Relaxed structures from a DFT study of the reaction O-Mn(iPr-amd)* + H2 → O-MnH* + HiPr-amd (co-reactant's ligand exchange; following O-H* + Mn(iPr-amd)2 → O-Mn(iPr-amd)* + HiPr-amd; the grafted Mn is bonded to one O and one OH of the surface; iPr-amd = N,N'-diisopropylacetamidinato) on α-cristobalite SiO2(101) with 4.9 single silanols per nm²

They can include metastable forms and reference structures, such as a clean host or a free molecule. Learned potentials proposed many of the starting structures, and made any amorphous part.

A slab (C8H32MnN2O64Si32, net moment 5 μB), relaxed in r2SCAN+rVV10 with the first 40 atoms held:
139
Lattice="12.8567 0 0 -2.0524 12.6918 0 0 0 25" pbc="T T F"
H 7.08 2.814 6
H 3.353 5.987 6
H -0.375 9.16 6
H 8.755 12.333 6
H 1.73 0.184 6.474
H 10.859 3.357 6.474
H 7.132 6.53 6.474
H 3.405 9.703 6.474
O 5.86 1.102 7.332
O 2.133 4.275 7.332
O 11.262 7.448 7.332
O 7.535 10.621 7.332
Si 6.589 2.542 7.355
Si 2.862 5.715 7.355
Si -0.866 8.888 7.355
Si 8.264 12.061 7.355
Si 2.254 0.294 7.843
O 9.266 0.518 7.774
Si 11.383 3.467 7.843
O 5.539 3.691 7.774
Si 7.656 6.64 7.843
O 1.812 6.864 7.774
Si 3.929 9.813 7.843
O 10.942 10.037 7.774
O 0 2.816 7.898
O 9.129 5.989 7.898
O 5.402 9.162 7.898
O 1.675 12.335 7.898
Si 5.232 0.017 8.345
O 2.383 1.84 8.29
Si 1.505 3.19 8.345
O 11.512 5.013 8.29
Si 10.634 6.363 8.345
O 7.785 8.186 8.29
Si 6.907 9.536 8.345
O 4.058 11.358 8.29
O 7.806 2.577 8.414
O 4.078 5.75 8.414
O 0.351 8.923 8.414
O 9.48 12.096 8.414
Si 1.649 8.064 8.847
Si 10.777 11.241 8.843
Si 9.105 1.715 8.861
O 10.407 2.674 8.863
Si 5.378 4.894 8.855
O 6.682 5.846 8.864
O 2.951 9.019 8.867
O -0.772 12.189 8.866
O 5.263 0.666 9.825
O 1.532 3.826 9.826
O 10.635 6.988 9.835
O 6.963 10.165 9.823
O 1.424 7.487 10.339
O 10.559 10.664 10.335
O 8.934 1.131 10.358
O 5.176 4.353 10.363
O 0.078 2.14 11.224
O 5.501 8.5 11.239
O 1.804 11.657 11.201
Si 4.636 0.397 11.283
Si 0.866 3.556 11.264
O 9.241 5.318 11.313
Si 10.004 6.746 11.301
Si 6.296 9.916 11.265
O -0.146 4.761 11.621
O 5.277 11.122 11.57
O 3.602 1.577 11.664
O 8.991 7.949 11.664
Si 9.394 1.312 11.906
Si 5.663 4.54 11.898
Si 1.949 7.659 11.857
Si 11.067 10.862 11.852
O 3.423 7.045 12.026
O -0.314 10.218 12.03
O 10.884 0.724 12.15
O 7.127 3.903 12.103
O 9.492 2.878 12.289
O 5.778 6.092 12.338
O 2.072 9.23 12.253
Si 1.228 10.596 12.263
O -1.63 12.419 12.254
O 5.784 0.368 12.412
Si 12.43 1.103 12.369
O 2.018 3.544 12.394
Si 8.669 4.262 12.41
O 11.198 6.775 12.394
Si 4.946 7.475 12.368
O 7.448 9.916 12.398
Si 3.357 2.726 12.787
O 4.614 3.741 12.838
Si -0.357 5.894 12.761
O 0.924 6.884 12.837
Si 8.784 9.094 12.8
O 10.056 10.096 12.841
Si 5.054 12.165 12.803
O 8.368 0.503 12.851
O 1.438 11.304 13.745
O -0.168 1.777 13.836
O 5.131 8.139 13.839
O 8.79 4.888 13.902
H 5.026 9.097 13.944
H 0.759 1.812 14.113
O 3.008 2.082 14.231
H 9.671 5.12 14.216
O -0.67 5.193 14.195
O 4.759 11.371 14.152
H -0.4 4.274 14.3
O 8.657 8.476 14.288
H 0.665 11.396 14.316
H 6.065 2.49 14.412
H 7.864 7.965 14.476
H 3.691 1.624 14.783
Mn 3.14 11.713 15.141
H -0.622 10.427 15.283
H 7.264 1.603 15.357
C 6.52 2.403 15.398
H 7.038 3.339 15.612
H -0.985 12.063 15.899
N 4.76 0.884 16.058
C -0.759 11.033 16.187
H 1.24 9.096 16.301
C 5.483 2.093 16.468
H 4.787 2.943 16.534
N 1.59 11.717 16.572
H -1.644 10.624 16.679
C 3.807 0.315 16.823
C 0.472 10.946 17.099
C 0.909 9.497 17.264
H 1.917 0.977 17.561
H 0.086 8.875 17.618
C 2.974 1.078 17.812
H 6.867 1.066 17.761
C 6.169 1.905 17.819
H 3.228 2.134 17.81
H 1.739 9.418 17.967
H 6.736 2.8 18.085
H 0.19 11.338 18.085
H 5.459 1.703 18.621
H 3.105 0.684 18.822

A slab (C8H32MnN2O64Si32, net moment 5 μB), relaxed in r2SCAN+rVV10 with the first 40 atoms held:
139
Lattice="12.8567 0 0 -2.0524 12.6918 0 0 0 25" pbc="T T F"
H 7.08 2.814 6
H 3.353 5.987 6
H -0.375 9.16 6
H 8.755 12.333 6
H 1.73 0.184 6.474
H 10.859 3.357 6.474
H 7.132 6.53 6.474
H 3.405 9.703 6.474
O 5.86 1.102 7.332
O 2.133 4.275 7.332
O 11.262 7.448 7.332
O 7.535 10.621 7.332
Si 6.589 2.542 7.355
Si 2.862 5.715 7.355
Si -0.866 8.888 7.355
Si 8.264 12.061 7.355
Si 2.254 0.294 7.843
O 9.266 0.518 7.774
Si 11.383 3.467 7.843
O 5.539 3.691 7.774
Si 7.656 6.64 7.843
O 1.812 6.864 7.774
Si 3.929 9.813 7.843
O 10.942 10.037 7.774
O 0 2.816 7.898
O 9.129 5.989 7.898
O 5.402 9.162 7.898
O 1.675 12.335 7.898
Si 5.232 0.017 8.345
O 2.383 1.84 8.29
Si 1.505 3.19 8.345
O 11.512 5.013 8.29
Si 10.634 6.363 8.345
O 7.785 8.186 8.29
Si 6.907 9.536 8.345
O 4.058 11.358 8.29
O 7.806 2.577 8.414
O 4.078 5.75 8.414
O 0.351 8.923 8.414
O 9.48 12.096 8.414
Si 1.647 8.065 8.85
Si 9.105 1.717 8.855
O 10.406 2.674 8.864
Si 5.378 4.895 8.856
O 6.682 5.847 8.864
O 2.953 9.016 8.865
Si 10.782 11.24 8.851
O -0.775 12.197 8.862
O 5.252 0.651 9.829
O 1.533 3.836 9.821
O 10.62 6.997 9.831
O 6.956 10.163 9.824
O 1.413 7.493 10.341
O 8.919 1.135 10.353
O 5.187 4.352 10.367
O 10.611 10.671 10.352
O 0.038 2.178 11.202
Si 0.839 3.587 11.249
O 5.464 8.52 11.247
O 1.743 11.667 11.237
Si 4.589 0.389 11.273
O 9.188 5.357 11.303
Si 9.97 6.778 11.292
Si 6.265 9.93 11.256
O 5.239 11.148 11.52
O 3.578 1.601 11.62
O -0.171 4.797 11.581
O 8.961 7.987 11.648
Si 9.375 1.347 11.893
Si 5.641 4.552 11.911
Si 1.92 7.676 11.866
Si 11.08 10.897 11.886
O 3.392 7.047 12.034
O 10.854 0.754 12.161
O 7.105 3.927 12.16
O -0.314 10.278 12.162
O 9.472 2.912 12.264
O 5.753 6.108 12.337
O 2.058 9.239 12.263
O -1.661 12.469 12.25
O 5.738 0.372 12.41
Si 12.403 1.146 12.358
O 1.987 3.575 12.387
Si 8.653 4.297 12.412
O 11.157 6.791 12.391
Si 4.911 7.484 12.371
O 7.408 9.954 12.399
Si 1.241 10.627 12.382
Si 3.323 2.737 12.746
Si -0.393 5.91 12.742
Si 5.016 12.189 12.746
O 8.333 0.541 12.841
O 4.573 3.755 12.831
O 0.888 6.894 12.836
Si 8.755 9.133 12.785
O 10.015 10.14 12.827
O -0.208 1.861 13.809
O 5.107 8.144 13.844
O 1.498 11.298 13.848
O 8.846 4.913 13.903
H 4.935 9.09 13.954
H 0.706 1.83 14.128
O 4.862 11.406 14.133
O 2.971 2.036 14.177
H -0.45 4.244 14.231
H 9.746 5.15 14.164
O -0.727 5.164 14.15
H 2.408 11.241 14.171
O 8.615 8.513 14.273
H 3.399 1.197 14.377
H 7.864 7.934 14.43
H 6.143 2.174 14.617
H 9.232 12.065 14.554
H 7.293 3.394 15.167
C 6.383 2.858 15.437
H 5.57 3.582 15.518
Mn 6.078 12.079 15.467
H 10.665 11.831 15.564
C 9.573 11.862 15.57
H 9.209 10.871 15.857
H 11.533 1.195 16.218
H 5.005 0.634 16.324
N 9.659 0.274 16.402
C 11.106 0.231 16.526
N 7.593 1.066 16.591
C 6.554 2.069 16.732
H 9.055 3.432 16.686
C 8.886 1.306 16.774
C 5.256 1.362 17.103
H 4.433 2.073 17.185
C 9.415 2.606 17.301
H 10.501 2.628 17.318
H 6.811 2.767 17.542
H 5.355 0.822 18.045
C 9.474 12.624 17.963
H 10.562 12.587 18.05
H 9.047 2.774 18.316
H 9.071 11.657 18.272
H 11.153 0.69 18.655

A slab (C8H32MnN2O64Si32, net moment 5 μB), relaxed in r2SCAN+rVV10 with the first 40 atoms held:
139
Lattice="12.8567 0 0 -2.0524 12.6918 0 0 0 25" pbc="T T F"
H 7.08 2.814 6
H 3.353 5.987 6
H -0.375 9.16 6
H 8.755 12.333 6
H 1.73 0.184 6.474
H 10.859 3.357 6.474
H 7.132 6.53 6.474
H 3.405 9.703 6.474
O 5.86 1.102 7.332
O 2.133 4.275 7.332
O 11.262 7.448 7.332
O 7.535 10.621 7.332
Si 6.589 2.542 7.355
Si 2.862 5.715 7.355
Si -0.866 8.888 7.355
Si 8.264 12.061 7.355
Si 2.254 0.294 7.843
O 9.266 0.518 7.774
Si 11.383 3.467 7.843
O 5.539 3.691 7.774
Si 7.656 6.64 7.843
O 1.812 6.864 7.774
Si 3.929 9.813 7.843
O 10.942 10.037 7.774
O 0 2.816 7.898
O 9.129 5.989 7.898
O 5.402 9.162 7.898
O 1.675 12.335 7.898
Si 5.232 0.017 8.345
O 2.383 1.84 8.29
Si 1.505 3.19 8.345
O 11.512 5.013 8.29
Si 10.634 6.363 8.345
O 7.785 8.186 8.29
Si 6.907 9.536 8.345
O 4.058 11.358 8.29
O 7.806 2.577 8.414
O 4.078 5.75 8.414
O 0.351 8.923 8.414
O 9.48 12.096 8.414
Si 1.648 8.064 8.847
Si 10.777 11.241 8.844
Si 9.105 1.716 8.86
O 10.407 2.674 8.863
Si 5.378 4.895 8.855
O 6.682 5.846 8.864
O 2.951 9.019 8.866
O -0.772 12.189 8.866
O 5.26 0.66 9.827
O 1.536 3.823 9.827
O 10.636 6.991 9.833
O 6.964 10.164 9.823
O 1.424 7.487 10.339
O 10.56 10.668 10.337
O 8.93 1.132 10.358
O 5.177 4.355 10.364
O 0.08 2.135 11.22
O 5.49 8.505 11.234
O 1.793 11.661 11.216
Si 4.632 0.398 11.286
Si 0.867 3.552 11.264
O 9.239 5.316 11.296
Si 10.001 6.745 11.296
Si 6.291 9.916 11.262
O -0.148 4.756 11.614
O 5.276 11.127 11.563
O 3.604 1.584 11.663
O 8.986 7.946 11.661
Si 9.39 1.314 11.904
Si 5.661 4.548 11.899
Si 1.944 7.658 11.859
Si 11.061 10.862 11.856
O 3.418 7.045 12.031
O -0.32 10.219 12.04
O 10.88 0.726 12.145
O 7.125 3.911 12.108
O 9.488 2.879 12.289
O 5.777 6.1 12.336
O 2.066 9.229 12.255
Si 1.221 10.594 12.276
O -1.637 12.418 12.265
O 5.78 0.367 12.416
Si 12.425 1.105 12.368
O 2.013 3.538 12.4
Si 8.67 4.267 12.402
O 11.192 6.767 12.392
Si 4.94 7.481 12.368
O 7.44 9.91 12.398
Si 3.359 2.729 12.791
O 4.611 3.751 12.838
Si -0.362 5.887 12.756
O 0.917 6.88 12.835
Si 8.777 9.089 12.798
O 10.047 10.093 12.839
Si 5.051 12.163 12.8
O 8.365 0.502 12.85
O -0.182 1.79 13.831
O 5.126 8.15 13.837
O 1.434 11.285 13.767
O 8.805 4.908 13.886
H 5.021 9.108 13.94
H 0.743 1.821 14.118
O 4.755 11.363 14.147
O 3.023 2.079 14.234
H 9.691 5.132 14.196
O -0.673 5.179 14.188
H -0.421 4.253 14.278
O 8.652 8.468 14.285
H 0.653 11.434 14.314
H 6.102 2.503 14.382
H 7.862 7.952 14.472
H 3.721 1.652 14.794
Mn 3.146 11.74 15.141
H 7.319 1.612 15.301
C 6.581 2.418 15.356
H -0.639 10.538 15.405
H 7.11 3.351 15.553
N 4.81 0.927 16.052
H -0.972 12.163 16.057
C -0.741 11.128 16.323
H 1.199 9.146 16.372
C 5.567 2.12 16.451
H 4.89 2.983 16.539
N 1.629 11.778 16.606
C 3.874 0.373 16.848
H -1.607 10.715 16.844
C 0.523 11.027 17.184
C 0.944 9.574 17.346
H 2.022 1.049 17.667
H 6.961 1.055 17.702
C 6.283 1.908 17.783
H 3.349 2.202 17.848
H 0.135 8.979 17.772
C 3.09 1.147 17.868
H 6.873 2.788 18.046
H 1.818 9.492 17.993
H 0.288 11.431 18.177
H 5.589 1.714 18.602
H 3.265 0.759 18.873

A slab (H16MnO64Si32, net moment 5 μB), relaxed in r2SCAN+rVV10 with the first 40 atoms held:
113
Lattice="12.8567 0 0 -2.0524 12.6918 0 0 0 25" pbc="T T F"
H 7.08 2.814 6
H 3.353 5.987 6
H -0.375 9.16 6
H 8.755 12.333 6
H 1.73 0.184 6.474
H 10.859 3.357 6.474
H 7.132 6.53 6.474
H 3.405 9.703 6.474
O 5.86 1.102 7.332
O 2.133 4.275 7.332
O 11.262 7.448 7.332
O 7.535 10.621 7.332
Si 6.589 2.542 7.355
Si 2.862 5.715 7.355
Si -0.866 8.888 7.355
Si 8.264 12.061 7.355
Si 2.254 0.294 7.843
O 9.266 0.518 7.774
Si 11.383 3.467 7.843
O 5.539 3.691 7.774
Si 7.656 6.64 7.843
O 1.812 6.864 7.774
Si 3.929 9.813 7.843
O 10.942 10.037 7.774
O 0 2.816 7.898
O 9.129 5.989 7.898
O 5.402 9.162 7.898
O 1.675 12.335 7.898
Si 5.232 0.017 8.345
O 2.383 1.84 8.29
Si 1.505 3.19 8.345
O 11.512 5.013 8.29
Si 10.634 6.363 8.345
O 7.785 8.186 8.29
Si 6.907 9.536 8.345
O 4.058 11.358 8.29
O 7.806 2.577 8.414
O 4.078 5.75 8.414
O 0.351 8.923 8.414
O 9.48 12.096 8.414
Si 9.101 1.717 8.848
Si 10.777 11.242 8.847
O 10.409 2.668 8.866
Si 5.378 4.893 8.857
O 6.681 5.846 8.863
Si 1.649 8.066 8.852
O 2.952 9.021 8.865
O -0.771 12.189 8.866
O 5.267 0.638 9.84
O 1.538 3.804 9.834
O 10.641 6.996 9.831
O 6.979 10.162 9.821
O 8.867 1.12 10.327
O 10.561 10.691 10.35
O 5.187 4.338 10.361
O 1.437 7.519 10.358
O 5.517 8.474 11.219
Si 4.632 0.385 11.296
O 0.122 2.134 11.29
Si 0.912 3.551 11.296
O 9.3 5.282 11.293
Si 10.025 6.729 11.3
Si 6.309 9.887 11.255
O 1.785 11.654 11.253
O 5.279 11.092 11.547
O -0.106 4.755 11.636
O 3.619 1.572 11.684
O 8.987 7.908 11.673
Si 9.398 1.278 11.845
Si 5.705 4.516 11.89
Si 1.964 7.666 11.882
Si 11.054 10.852 11.876
O 10.877 0.631 11.965
O 3.44 7.055 12.034
O -0.321 10.219 12.038
O 7.178 3.888 12.061
O 9.538 2.832 12.253
O 5.804 6.072 12.319
O 2.072 9.233 12.321
Si 1.213 10.585 12.313
O -1.657 12.399 12.347
O 5.78 0.329 12.445
Si 12.378 1.078 12.353
O 2.083 3.563 12.404
Si 8.722 4.224 12.386
O 11.224 6.773 12.384
Si 4.974 7.453 12.362
O 7.449 9.892 12.396
O 8.391 0.478 12.822
Si 3.403 2.725 12.82
O 4.686 3.708 12.848
Si -0.339 5.89 12.77
Si 8.776 9.055 12.807
O 10.047 10.058 12.841
Si 5.09 12.135 12.772
O 0.945 6.876 12.851
O 12.47 1.83 13.794
O 5.193 8.11 13.829
O 1.385 11.27 13.832
O 8.845 4.833 13.88
H 5.034 9.055 13.967
O 4.771 11.375 14.138
H 0.663 11.864 14.08
H 9.726 5.037 14.216
O -0.68 5.191 14.196
O 3.08 2.073 14.254
O 8.639 8.446 14.293
H -0.292 4.325 14.361
H 7.84 7.951 14.496
H 12.281 1.33 14.59
H 3.74 1.655 14.843
Mn 3.16 12.115 14.881
H 4.456 0.567 15.845

A slab (H16MnO64Si32, net moment 5 μB), relaxed in r2SCAN+rVV10 with the first 40 atoms held:
113
Lattice="12.8567 0 0 -2.0524 12.6918 0 0 0 25" pbc="T T F"
H 7.08 2.814 6
H 3.353 5.987 6
H -0.375 9.16 6
H 8.755 12.333 6
H 1.73 0.184 6.474
H 10.859 3.357 6.474
H 7.132 6.53 6.474
H 3.405 9.703 6.474
O 5.86 1.102 7.332
O 2.133 4.275 7.332
O 11.262 7.448 7.332
O 7.535 10.621 7.332
Si 6.589 2.542 7.355
Si 2.862 5.715 7.355
Si -0.866 8.888 7.355
Si 8.264 12.061 7.355
Si 2.254 0.294 7.843
O 9.266 0.518 7.774
Si 11.383 3.467 7.843
O 5.539 3.691 7.774
Si 7.656 6.64 7.843
O 1.812 6.864 7.774
Si 3.929 9.813 7.843
O 10.942 10.037 7.774
O 0 2.816 7.898
O 9.129 5.989 7.898
O 5.402 9.162 7.898
O 1.675 12.335 7.898
Si 5.232 0.017 8.345
O 2.383 1.84 8.29
Si 1.505 3.19 8.345
O 11.512 5.013 8.29
Si 10.634 6.363 8.345
O 7.785 8.186 8.29
Si 6.907 9.536 8.345
O 4.058 11.358 8.29
O 7.806 2.577 8.414
O 4.078 5.75 8.414
O 0.351 8.923 8.414
O 9.48 12.096 8.414
Si 9.107 1.718 8.857
O 10.407 2.676 8.862
Si 5.379 4.893 8.853
O 6.679 5.85 8.864
Si 1.651 8.069 8.852
O 2.956 9.019 8.865
Si 10.774 11.237 8.851
O -0.774 12.187 8.866
O 5.244 0.622 9.84
O 1.525 3.828 9.827
O 10.658 7.012 9.82
O 6.944 10.18 9.814
O 10.534 10.656 10.338
O 8.929 1.153 10.357
O 5.192 4.342 10.362
O 1.462 7.525 10.366
O 9.199 5.341 11.22
O 5.437 8.578 11.248
Si 6.245 9.998 11.247
Si 4.609 0.419 11.309
O 0.105 2.145 11.256
Si 0.865 3.574 11.274
Si 9.977 6.76 11.255
O 1.7 11.73 11.334
O 5.255 11.227 11.524
O 3.621 1.666 11.609
O -0.16 4.78 11.608
O 8.948 7.958 11.589
Si 9.395 1.36 11.898
Si 5.667 4.559 11.896
Si 1.907 7.721 11.908
Si 11.034 10.834 11.866
O -0.353 10.184 12.025
O 10.874 0.757 12.137
O 7.136 3.958 12.153
O 3.389 7.125 12.168
O 9.514 2.933 12.262
O 5.779 6.139 12.258
Si 4.937 7.501 12.341
O 2.04 9.283 12.335
O -1.677 12.394 12.26
O 5.762 0.425 12.432
Si 12.425 1.099 12.384
O 2.027 3.616 12.4
Si 8.691 4.312 12.374
O 11.136 6.775 12.384
O 7.406 9.972 12.37
Si 1.147 10.647 12.399
Si -0.405 5.908 12.746
Si 8.704 9.084 12.729
O 8.347 0.596 12.847
Si 3.361 2.773 12.76
O 0.863 6.913 12.836
O 9.998 10.05 12.836
Si 5.046 12.245 12.8
O 4.609 3.803 12.853
O 8.923 5.019 13.826
O 5.154 8.205 13.838
O -0.192 1.766 13.851
O 1.284 11.307 13.875
H 6.093 8.295 14.091
O 8.282 8.352 14.127
O 4.873 11.406 14.128
H 0.712 1.717 14.19
O 3.021 2.054 14.179
H 9.824 4.967 14.175
O -0.762 5.201 14.167
H 8.654 7.479 14.302
H 3.491 1.242 14.395
H -0.347 4.356 14.369
Mn 3.885 9.873 14.643
H 1.485 10.695 14.613
H 2.487 9.507 15.496

A slab (H16MnO64Si32, net moment 5 μB), relaxed in r2SCAN+rVV10 with the first 40 atoms held:
113
Lattice="12.8567 0 0 -2.0524 12.6918 0 0 0 25" pbc="T T F"
H 7.08 2.814 6
H 3.353 5.987 6
H -0.375 9.16 6
H 8.755 12.333 6
H 1.73 0.184 6.474
H 10.859 3.357 6.474
H 7.132 6.53 6.474
H 3.405 9.703 6.474
O 5.86 1.102 7.332
O 2.133 4.275 7.332
O 11.262 7.448 7.332
O 7.535 10.621 7.332
Si 6.589 2.542 7.355
Si 2.862 5.715 7.355
Si -0.866 8.888 7.355
Si 8.264 12.061 7.355
Si 2.254 0.294 7.843
O 9.266 0.518 7.774
Si 11.383 3.467 7.843
O 5.539 3.691 7.774
Si 7.656 6.64 7.843
O 1.812 6.864 7.774
Si 3.929 9.813 7.843
O 10.942 10.037 7.774
O 0 2.816 7.898
O 9.129 5.989 7.898
O 5.402 9.162 7.898
O 1.675 12.335 7.898
Si 5.232 0.017 8.345
O 2.383 1.84 8.29
Si 1.505 3.19 8.345
O 11.512 5.013 8.29
Si 10.634 6.363 8.345
O 7.785 8.186 8.29
Si 6.907 9.536 8.345
O 4.058 11.358 8.29
O 7.806 2.577 8.414
O 4.078 5.75 8.414
O 0.351 8.923 8.414
O 9.48 12.096 8.414
Si 5.375 4.892 8.849
Si 1.647 8.065 8.846
Si 9.105 1.721 8.856
O 10.407 2.675 8.861
O 6.676 5.851 8.866
O 2.957 9.013 8.865
Si 10.783 11.239 8.852
O -0.775 12.196 8.861
O 5.255 0.649 9.828
O 1.496 3.834 9.825
O 10.66 7.004 9.821
O 6.979 10.105 9.86
O 5.159 4.33 10.347
O 1.422 7.487 10.334
O 10.61 10.656 10.346
O 8.905 1.169 10.356
O 1.696 11.71 11.231
Si 4.574 0.414 11.269
O 0.025 2.227 11.287
Si 0.833 3.629 11.283
O 9.125 5.415 11.255
Si 9.974 6.793 11.258
O 5.383 8.597 11.333
Si 6.252 9.97 11.284
O 8.982 8.044 11.544
O 5.328 11.257 11.512
O 3.58 1.645 11.591
O -0.158 4.858 11.622
Si 9.364 1.402 11.895
Si 5.64 4.521 11.878
Si 1.89 7.719 11.861
Si 11.057 10.915 11.883
O 10.825 0.76 12.131
O 7.111 3.918 12.095
O 3.351 7.05 12.077
O 2.057 9.285 12.208
O -0.342 10.289 12.185
O -1.686 12.485 12.212
O 9.497 2.974 12.255
O 5.745 6.101 12.265
Si 4.877 7.451 12.341
O 5.71 0.389 12.416
Si 12.366 1.154 12.395
O 2.018 3.626 12.384
Si 8.648 4.337 12.377
O 11.11 6.783 12.4
Si 1.217 10.659 12.375
O 7.333 9.874 12.528
Si 3.326 2.753 12.746
O 8.294 0.659 12.845
O 4.594 3.762 12.844
Si -0.399 5.965 12.79
O 0.848 6.995 12.844
Si 8.773 9.08 12.764
O 9.951 10.18 12.813
Si 5.025 12.275 12.768
O 1.492 11.31 13.842
O 12.521 1.756 13.887
O 8.911 4.943 13.859
O 5.087 8.101 13.863
H 8.793 5.888 14.019
O 8.658 8.198 14.114
H 2.413 11.288 14.139
O 4.853 11.411 14.092
H 0.551 1.95 14.213
O 2.992 2.034 14.163
H 3.338 1.149 14.317
O -0.523 5.31 14.256
H 11.546 4.794 14.452
H 5.089 7.454 14.577
Mn 6.023 10.002 14.638
H 8.166 8.597 14.873
H 7.093 9.348 15.768

A molecule (C8H18N2), relaxed in r2SCAN+rVV10:
28
C8H18N2
C 2.526 -1.174 -2.203
C 1.237 -0.644 -1.596
C 0.457 0.221 -2.582
N 1.559 0.081 -0.375
C 0.61 0.375 0.574
C 1.11 1.274 1.682
N -0.557 -0.138 0.474
C -1.554 0.092 1.499
C -2.702 0.899 0.897
C -2.052 -1.256 2.012
H 3.055 -1.821 -1.502
H 2.315 -1.743 -3.109
H 3.191 -0.351 -2.481
H 0.6 -1.476 -1.288
H -0.448 0.602 -2.109
H 1.067 1.065 -2.915
H 0.17 -0.358 -3.462
H 2.134 1.598 1.502
H 0.479 2.158 1.777
H 1.088 0.752 2.64
H -1.159 0.655 2.358
H -3.498 1.056 1.628
H -2.352 1.874 0.55
H -3.116 0.366 0.038
H -2.455 -1.84 1.182
H -2.835 -1.124 2.762
H -1.235 -1.825 2.459
H 2.365 0.682 -0.411
